{"formula": "TlOCl (thallium(III) oxychloride)", "sg": "R3̄m", "xc": "r2SCAN+rVV10", "density [g/cm³]": 7.53, "energy above competing phases [meV/atom]": -2, "cohesive energy [eV/atom]": 3.06}